{"compound": "LaY3V4O16", "space_group": "C222", "method": "HSE06 hybrid DFT", "theoretical band gap with spin-orbit coupling [eV]": 4.51}
{"compound": "K4Tl3ScO8", "space_group": "R-3m", "method": "HSE06 hybrid DFT", "theoretical band gap with spin-orbit coupling [eV]": 2.25}
{"compound": "Sn3Se2S", "space_group": "P-3m1", "method": "HSE06 hybrid DFT", "theoretical band gap with spin-orbit coupling [eV]": 0.18}
{"compound": "TaNbWMn", "space_group": "F-43m", "method": "r2SCAN meta-GGA", "theoretical band gap with spin-orbit coupling [eV]": 0.00}
{"compound": "Pd8Zn2Bi", "space_group": "C2/m", "method": "r2SCAN meta-GGA", "theoretical band gap with spin-orbit coupling [eV]": 0.00}
{"compound": "Li2Ba3NpO6", "space_group": "C2/m", "method": "r2SCAN meta-GGA", "theoretical band gap with spin-orbit coupling [eV]": 0.00}
{"compound": "Pt2GaSb", "space_group": "P-6m2", "method": "HSE06 hybrid DFT", "theoretical band gap with spin-orbit coupling [eV]": 0.00}
{"compound": "ordered In0.5Al0.5Se", "space_group": "C2/m", "method": "HSE06 hybrid DFT", "theoretical band gap with spin-orbit coupling [eV]": 0.00}
{"compound": "In5Te", "space_group": "Cmmm", "method": "r2SCAN meta-GGA", "theoretical band gap with spin-orbit coupling [eV]": 0.00}
{"compound": "Rb2HgPtBr6", "space_group": "Fm-3m", "method": "HSE06 hybrid DFT", "theoretical band gap with spin-orbit coupling [eV]": 0.00}
{"compound": "Mg6AlBi", "space_group": "Amm2", "method": "r2SCAN meta-GGA", "theoretical band gap with spin-orbit coupling [eV]": 0.00}
{"compound": "Pd5PtCu2", "space_group": "Pbam", "method": "r2SCAN meta-GGA", "theoretical band gap with spin-orbit coupling [eV]": 0.00}